Task: estimate the rev-vdW-DF2 result for Se₆Sn₂Te (space group P3̄1m).
Answer: arithmetic mean of the Voigt and Reuss shear moduli 15.11 GPa, modulus of elasticity (Hill average) 38.68 GPa, C11 81.35 GPa, C12 30.84 GPa, C13 15.48 GPa and C33 26.08 GPa

Task: estimate the PET-OMAD-S+D3(BJ) (machine-learned potential) result for SbSeBr (space group P63mc).
Answer: arithmetic mean of the Voigt and Reuss shear moduli 15.83 GPa, modulus of elasticity (Hill average) 40.64 GPa, C11 56.67 GPa, C12 25.19 GPa, C13 19.14 GPa and C33 45.04 GPa

Q: What does MACE-MPA-0 (machine-learned potential) give for Fe₂Ni₉Pt (space group Cmmm)?
A: The arithmetic mean of the Voigt and Reuss shear moduli is 92.64 GPa, the modulus of elasticity (Hill average) is 242.4 GPa, the Poisson's ratio (Voigt–Reuss–Hill average) is 0.308, the longitudinal acoustic velocity (polycrystalline average) is 5.774 km/s, the transverse acoustic velocity vT in polycrystalline form is 3.040 km/s and the ΘD (elastic) is 448.0 K.

Task: estimate the PET-OMAD-S (machine-learned potential) result for ordered InP₀.₂₅Sb₀.₇₅ (space group I4̄2m) (fixed In₄AsSb₃ cell).
Answer: arithmetic mean of the Voigt and Reuss shear moduli 20.64 GPa, modulus of elasticity (Hill average) 52.87 GPa, C11 58.14 GPa, C12 30.99 GPa, C13 31.20 GPa and C33 58.44 GPa

Task: estimate the MACE-MPA-0+D3(BJ) (machine-learned potential) result for O₂Se (space group P1).
Answer: arithmetic mean of the Voigt and Reuss shear moduli 11.16 GPa, modulus of elasticity (Hill average) 28.44 GPa and Poisson's ratio (Voigt–Reuss–Hill average) 0.274

Q: What does SevenNet-0 (machine-learned potential) give for AlCuNiTi (space group P3̄m1)?
A: The arithmetic mean of the Voigt and Reuss shear moduli is 33.70 GPa, the modulus of elasticity (Hill average) is 94.07 GPa, the C11 is 214.0 GPa, the C12 is 129.6 GPa, the C13 is 113.0 GPa and the C33 is 216.1 GPa.

Q: What does PET-OMat-S (machine-learned potential) give for Ge₄HfPd₆ (space group P6̄m2) (fixed Ni₆HfGe₄ cell)?
A: The arithmetic mean of the Voigt and Reuss shear moduli is 75.05 GPa, the modulus of elasticity (Hill average) is 211.2 GPa, the C11 is 471.3 GPa, the C12 is 356.0 GPa, the C13 is 336.7 GPa and the C33 is 433.0 GPa.

Task: estimate the PET-OMAD-S (machine-learned potential) result for TaAl6 (space group C2/m).
Answer: arithmetic mean of the Voigt and Reuss shear moduli 45.93 GPa, modulus of elasticity (Hill average) 118.9 GPa, Poisson's ratio (Voigt–Reuss–Hill average) 0.294, longitudinal acoustic velocity (polycrystalline average) 5.628 km/s, transverse acoustic velocity vT in polycrystalline form 3.038 km/s and ΘD (elastic) 397.9 K

Task: estimate the MACE-MPA-0 (machine-learned potential) result for Mn₃RuTi₄ (space group Pmmm).
Answer: arithmetic mean of the Voigt and Reuss shear moduli 79.96 GPa, modulus of elasticity (Hill average) 207.5 GPa, Poisson's ratio (Voigt–Reuss–Hill average) 0.297, longitudinal acoustic velocity (polycrystalline average) 6.314 km/s, transverse acoustic velocity vT in polycrystalline form 3.391 km/s and ΘD (elastic) 471.6 K

Q: What does MACE-MPA-0 (machine-learned potential) give for V4Cr (space group R-3m)?
A: The arithmetic mean of the Voigt and Reuss shear moduli is 52.36 GPa, the modulus of elasticity (Hill average) is 145.5 GPa, the C11 is 282.4 GPa, the C12 is 175.1 GPa, the C13 is 195.0 GPa and the C33 is 278.5 GPa.

Task: estimate the SevenNet-0 (machine-learned potential) result for Pt2Cu3 (space group I4/mmm).
Answer: arithmetic mean of the Voigt and Reuss shear moduli 47.78 GPa, modulus of elasticity (Hill average) 131.1 GPa, C11 239.3 GPa, C12 143.5 GPa, C13 152.7 GPa and C33 179.5 GPa

Task: estimate the SevenNet-l3i5 (machine-learned potential) result for ordered Ba₀.₅Ca₀.₅Cu₂O₃ (space group P2₁/m).
Answer: arithmetic mean of the Voigt and Reuss shear moduli 22.08 GPa, modulus of elasticity (Hill average) 57.73 GPa, Poisson's ratio (Voigt–Reuss–Hill average) 0.307, longitudinal acoustic velocity (polycrystalline average) 4.029 km/s, transverse acoustic velocity vT in polycrystalline form 2.126 km/s and ΘD (elastic) 287.3 K

Q: What does r²SCAN give for ordered SnS₀.₂₅Te₀.₇₅ (space group R3m)?
A: The arithmetic mean of the Voigt and Reuss shear moduli is 11.75 GPa, the modulus of elasticity (Hill average) is 29.02 GPa, the C11 is 51.83 GPa, the C12 is 10.01 GPa, the C13 is 13.24 GPa and the C33 is 15.38 GPa.

Q: What does PET-OMat-S (machine-learned potential) give for ordered Cd₀.₇₅Zn₀.₂₅Se₀.₂₅Te₀.₇₅ (space group P3m1)?
A: The arithmetic mean of the Voigt and Reuss shear moduli is 15.13 GPa, the modulus of elasticity (Hill average) is 40.08 GPa, the C11 is 58.37 GPa, the C12 is 30.22 GPa, the C13 is 23.65 GPa and the C33 is 70.72 GPa.

Q: What does r²SCAN give for TiPtSi (space group P-62m)?
A: The arithmetic mean of the Voigt and Reuss shear moduli is 100.3 GPa, the modulus of elasticity (Hill average) is 258.5 GPa, the C11 is 346.7 GPa, the C12 is 146.7 GPa, the C13 is 137.4 GPa and the C33 is 297.1 GPa.

Task: estimate the r²SCAN result for IO₆PtRb (space group P312) (fixed KPtO₆I cell).
Answer: arithmetic mean of the Voigt and Reuss shear moduli 32.84 GPa, modulus of elasticity (Hill average) 86.78 GPa, C11 190.4 GPa, C12 107.6 GPa and C13 43.83 GPa